Simulation summary

HSE run on K2Sc2As2O (I4/mmm) finished: calculated min. direct gap = 0.74 eV, calculated band gap including spin-orbit coupling = 0.59 eV, calculated minimum direct band gap with spin-orbit coupling = 0.68 eV
r²SCAN run on Y2Rh3Ga5 (Ibam) finished: nearest-neighbour bond length d(Rh–Ga) = 2.44 angstrom, nearest-neighbour bond length d(Y–Ga) = 3.05 angstrom
r²SCAN run on CoY3 (Pnma) finished: number of 4d electrons per yttrium atom in filled states = 2.1, centre of gravity of the occupied Y 4d states with respect to the Fermi energy = -1.31 eV, number of 3d electrons per cobalt atom in filled states = 7.9, centre of gravity of the occupied Co 3d states with respect to the Fermi energy = -1.68 eV
r²SCAN+U run on CrMgLa2O6 (C2/m) finished: ΔE to next VB (same spin) = 0.04 eV
r²SCAN run on Sc3Pd2Au3 (P-62m) finished: ε_1 at 633 nm = -1.7, ε″(633 nm) = 14
r²SCAN run on ZnRh5Ti6 (C2/m) finished: average Ti Bader charge = 1.36 e, average Rh Bader charge = -1.53 e, average Zn Bader charge = -0.53 e
r²SCAN+rVV10 run on C12H16BN6NaS3 (P-1) finished: shear modulus = 6.5 GPa, tensile modulus = 16.7 GPa, Poisson coefficient = 0.28, theoretical density = 1.51 g/cm^3, bulk modulus −V(∂P/∂V) = 12.2 GPa, universal anisotropy = 2.4
r²SCAN run on Pt2Pd4B (Fddd) finished: absolute value of the nuclear quadrupole coupling constant of boron = 0.658 MHz, highest-frequency B NQR line = 0.329 MHz